DFT results

fragmentation of adsorbed SiH₃SiH₂ into SiH₃ and SiH₂ adspecies on Si-terminated Mo₅Si₃(110) | rev-vdW-DF2 (remark: not checked against measurements) | ΔE_r (each adsorbed species calculated separately) -0.67 eV
(OH + H)/Ge(100)-(2×1) with one pair on every dimer and all pairs oriented alike along the row, band of the antisymmetric deformation of CH3 bonded to C (mixed with the scissor of CH2 bonded to C and N; 6 modes per cell) at the reacting site after the step O-H* + Hf(NEtMe)4 → O-Hf(NEtMe)3* + HNEtMe, cell area 1.3 nm² | rev-vdW-DF2 (remark: the product may have lower forms) | intensity-weighted harmonic frequency ΣI_iω_i/ΣI_i 1431 cm-1
MgO (Fm-3m), fully relaxed (111)[11-2] shear deformation | RPBE | shear stress (true) at 1.4% applied shear strain 1.32 GPa | shear stress (true) at 3.5% applied shear strain 3.34 GPa | shear stress (true) at 7% applied shear strain 6.71 GPa | shear stress (true) at 10.5% applied shear strain 9.96 GPa | shear stress (true) at 14% applied shear strain 12.9 GPa | shear stress (true) at 17.5% applied shear strain 15.6 GPa
Ru (Fm-3m), substitutional Si on the Ru site at the (111) intrinsic stacking fault | r2SCAN (VASP) | defect relaxation volume away from the fault, in the bulk-like region -0.8 Å3
gas-phase ion-pair formation e⁻ + GaMe3(NHMe2) → GaMe3⁻ + HNMe2⁺ + e⁻ | B2GP-PLYP-D3(BJ)//ωB97X-D3(BJ) (remark: not checked against measurements) | E_th (thermochemical, 0 K) 9.27 eV
β-Si₃N₄(0001) surface terminated with 6.0 OH nm⁻² and 6.0 NH nm⁻², reaction O-H* + Ru(EtCp)(dmpd) → O-Ru(EtCp)* + Hdmpd (Ru(EtCp)(dmpd) = (2,4-dimethylpentadienyl)(ethylcyclopentadienyl)ruthenium), supercell area 1.50 nm², p_gas = 10 Pa | transition-state theory on optB88-vdW//r2SCAN+rVV10 (remark: r2SCAN+rVV10 missed its lab check on sticking probabilities; the slab has a lower form) | Arrhenius parameter E_a for the rate constant from the adsorbed state at 250 °C 0.96 eV | log10 k_fwd (k_fwd in s⁻¹, adsorbed reactant) at 250 °C 3.3 | log10 of the rate constant of the reverse reaction in s⁻¹ at 250 °C 9.4 | log10 of the reaction probability per surface collision at 250 °C -7.5
reaction Mo(N(CH3)2)4* → Mo(CH3NCH2)(N(CH3)2)3* + H* on Mo(110) precovered with 1.7 N(CH3)2 per nm², surface cell area 1.75 nm² | harmonic transition-state theory on RPBE//rev-vdW-DF2 (remark: may be too fast, as any rise to the separated fragments isn't counted) | log10 of the reactive sticking probability at 300 °C, assuming no blocking by the layer -14.5
CH₃NH* dissociation to CH₃* and NH* on the Si termination of ZrSi₂(021) (c < a < b setting) | RPBE//rev-vdW-DF2 (remark: not checked against measurements) | ΔE_r (each adsorbed species calculated separately) -0.62 eV
amorphous Ga-Zn oxide (Ga:Zn = 1:1), Ga atom (bonded to 4 O at 1.80 to 1.90 Å), defect-free, quenched sample 1 | r2SCAN meta-GGA (remark: such values missed their lab check; a learned potential made the glass) | NQCC C_Q for Ga-71 14.3 MHz | quadrupolar asymmetry parameter η_Q 0.59
low-density amorphous structure of InGaZnO₄ at 4.75 grams per cubic centimetre, O atom (bonded to 4 Zn; 2.68 Å from the defect) at an O vacancy (charge 0; the missing O was bonded to 2 In and 1 Zn; nearest metals In at 2.1 Å, In at 2.2 Å, Zn at 2.5 Å, Zn at 2.8 Å and Zn at 3.6 Å) | r2SCAN meta-GGA (remark: not checked against measurements; a learned potential made the glass; with the core hole its sign may differ) | ΔE_B(O 1s, initial state) with respect to the pristine-film O average 0.46 eV | initial-state ΔBE(O 1s) vs. the same atom without the defect 0.56 eV
Ga₂O₃ (amorphous), reaction Ga-O + H2O → Ga-OH + H-O of one molecule with one Ga-O bond, in the absence of the molecule, at one typical unreacted 1.84 Å bond, where the Ga to be attacked has 4 O ligands and the leaving O binds 3 Ga at 114° and 114° to that bond | r2SCAN+rVV10 (remark: a learned potential made the glass) | partial charge of the attacked gallium from Bader analysis 1.93 e | Bader charge on the leaving O atom -1.30 e
gas-phase formation of TiClI₃ and HI from TiI₄ and HCl by protonolysis | ωB97X-D3(BJ) | entropy change of the reaction at 298 K and 1 bar 18.6 J/(mol K) | change in zero-point energy on reaction -2.0 kJ/mol
the aqueous equilibrium [Pd(NH3)(H2O)3]²⁺ + NH3 ⇌ [Pd(NH3)2(H2O)2]²⁺ + H2O | ωB97M-V/C-PCM//B3LYP-D4 with no outer waters (remark: the same calculation in ωB97M-V/SMD missed its lab check) | base-10 logarithm of the binding constant K at 25 °C 14.0
aqueous-phase rupture of the In–O linkage in In(OH)₂(H₂O)-OIn(OH)₂(H₂O), a cluster mimicking In₂O₃, by a pair of HF molecules, alternative to the lowest reaction path found, bond from metal to entering group formed first, 3 extra explicit waters, c(etchant) = 1 mol/L, etchant fragments already together | LC-ωPBE-D3(BJ)/SMD//B3LYP-D4 (remark: this method missed its lab check; the metal has fewer neighbors than in many solids, so may react far more easily than its film; the metal may hold too few waters; ωB97M-V's barriers on metals are below measured ones; forms with a further bridge, which can be much lower, were left out) | free energy of activation ΔG_act (25 °C, max. rise from reactants or any prior minimum) 39.1 kJ/mol
clean RuAl(110), F atom (in F5Mo; bonded to Mo, and to Al of the surface; F-Mo 2.06 Å, F-surface Al 1.84 Å) of reacted MoF6 (split into F5Mo (on Al and Ru) and F (on Al and Ru)), adsorbed at a surface density of 1.00 × 10¹⁴ per cm² | RPBE ΔSCF on r2SCAN+rVV10 geometries (remark: not checked against measurements; other products may be lower) | ΔBE(F 1s) vs. F bonded to Mo in MoF₆(g) (adsorbate-free surface work function Φ added) -3.32 eV
a-InGaZnO (In:Ga:Zn = 2:1:2), In atom (bonded to 5 O and 1 H; to 6 O without the defect; 2.13 Å from the defect) at an O vacancy holding one H (charge -1; as H on metal; the missing O was bonded to 2 In and 2 Zn; nearest metals Zn at 2.0 Å, In at 2.1 Å, In at 2.3 Å, Zn at 2.4 Å and Ga at 2.7 Å) | r2SCAN meta-GGA (remark: not checked against measurements; a learned potential made the glass; it may ionize in a larger cell; metals trap two of the electrons, and in HSE06 such forms are almost never as stable as charge +1; without the cell's charged background, about 0.2 eV higher per unit of positive charge; with the core hole its sign may differ) | ΔE_B(In 1s, initial state) with respect to the pristine-film In average 0.25 eV | initial-state ΔBE(In 1s) vs. the same atom without the defect 0.31 eV